DFT (PBE) predicts that Ca1 Cl1 F1 (P4/nmm) (+0.75% (001) biaxial strain) has an electron effective mass of 0.70 m0.